r²SCAN predicts that MnTa2Se4 (C2/m, #12) (at 300 K) has a frequency at which the normalised accumulated lattice thermal conductivity reaches 50% of 51 cm⁻¹ and a frequency at which the normalised accumulated lattice thermal conductivity reaches 90% of 130 cm⁻¹.